DFT results

Formula & Space group & System & Method & Remark & Result \\
\hline
Pt2CoRu5Al8 & I4/mmm & - & DFT-PBEsol & - & mean density of states in a window of roughly ±0.4 eV centred on E$_F$ 0.519 states/eV per atom; ΔH$_{mix}$ relative to PtCo$_3$Al$_4$ (P4/mmm) and PtRu$_3$Al$_4$ (P4/mmm) -10.31 meV per atom \\
MoWTa$_2$P$_4$ & #187 & point defect V$_{Ta}$[0], periodic cell with 32 atoms & DFT (r2SCAN) & doubtful: the average over energy may be far from the value at the Fermi level itself, and can even change the other way & mean density of states in a window of roughly ±0.4 eV centred on E$_F$ 0.385 states/eV per atom \\
In$_5$Se$_6$ & #12 & point defect Cl$_{Se}$ (site 2 of 2), 5.56% Cl doping & DFT (r2SCAN) & - & mean density of states in a window of roughly ±0.4 eV centred on E$_F$ 0.196 states/eV per atom \\
AlIn$_3$La$_2$ & #69 & point defect Zr$_{La}$ (14-fold site), 1 of 12 replaced & DFT-PBEsol & - & mean density of states in a window of roughly ±0.4 eV centred on E$_F$ 0.544 states/eV per atom \\
Pt$_2$YLa$_2$ & #127 & point defect La$_{i}$[0], periodic cell with 30 atoms & vdW-DF-C09 & - & mean density of states in a window of roughly ±0.4 eV centred on E$_F$ 0.912 states/eV per atom \\
Ni10Si2Se3S & Amm2 & - & SG4 & - & mean density of states in a window of roughly ±0.4 eV centred on E$_F$ 0.562 states/eV per atom \\
Zn$_3$Cu$_4$ & #139 & point defect Mg$_{Zn}$ (next to 6 Cu and 8 Zn), 1 of 15 replaced & WC & - & mean density of states in a window of roughly ±0.4 eV centred on E$_F$ 0.260 states/eV per atom \\
CoTi$_2$ & #139 & - & DFT-PBEsol & doubtful: it relaxed to a cell whose proportions differ from the given one's by over 8% & mean density of states in a window of roughly ±0.4 eV centred on E$_F$ 1.021 states/eV per atom; spin polarization around the Fermi energy 0.87 %; maximum atom-resolved spin moment 0.300 μ_B \\